α-tellurium dioxide (space group P41212, No. 92), Cl at the O position (Cl_O) by hybrid DFT (HSE06) => distance from the Cl atom to its nearest neighbour, Te (charge +1) 2.47 Å, displacement of the Cl atom from the lattice site (charge +1) 0.29 Å, distance from the Cl atom to its nearest neighbour, Te (charge -1) 2.56 Å, displacement of the Cl atom from the lattice site (charge -1) 0.35 Å
α-arsenic telluride (space group C2/m, No. 12), Cl interstitial (Cl_i) by DD-RSH-CAM (remark: this charge state isn't settled) => distance from the Cl atom to its nearest neighbour, Te (charge +1) 2.47 Å, distance from the Cl atom to its nearest neighbour, Te (charge -1) 2.98 Å
trigonal tellurium, substitutional Cl dopant (Cl_Te) by hybrid DFT (HSE06) => distance from the Cl atom to its nearest neighbour, Te (charge +1) 2.70 Å, displacement of the Cl atom from the lattice site (charge +1) 0.72 Å, distance from the Cl atom to its nearest neighbour, Te (charge 0) 2.50 Å, displacement of the Cl atom from the lattice site (charge 0) 0.66 Å, distance from the Cl atom to its nearest neighbour, Te (charge -1) 2.47 Å, displacement of the Cl atom from the lattice site (charge -1) 0.81 Å